DD-PBE0 run on F6Ra2Zn [No. 164], cell parameters taken from Ba2ZnF6 finished: calculated energy gap = 10.5 eV
DFT (PBEsol) run on KLaTe2 [No. 166] finished: calculated energy gap = 1.5 eV
HSE06 hybrid DFT run on AlCuNi [No. 63], ε_biax = -2.4% in the (010) plane finished: calculated energy gap = 0.0 eV
r2SCAN-L run on F6MnPt [No. 148] finished: calculated energy gap = 1.6 eV
GW (G₀W₀@HSE06) run on Ag3Ga2InS6 [No. 12] finished: calculated energy gap = 2.2 eV
HISS+SOC run on Ba2Sb [Fm-3m], on the lattice of Ba2As finished: calculated energy gap = 0.0 eV
PBE0@PBE run on K3O8Ta [No. 121], cell parameters taken from Rb3TaO8 finished: calculated energy gap = 6.2 eV
HSE06 hybrid DFT run on wurtzite zinc sulfide [No. 186], -1.6% strain applied along the [11-20] axis finished: calculated energy gap = 3.3 eV [experiment: unstrained ZnS (2H, P63mc): band gap 3.91 eV (2 K, gap at Gamma)]